[HSEsol] Lu2Ge2O5 in P-3m1: calculated minimum direct band gap = 1.607 eV
[HSE06@PBE] alpha-MgH2 in P42/mnm: calculated minimum direct band gap = 5.815 eV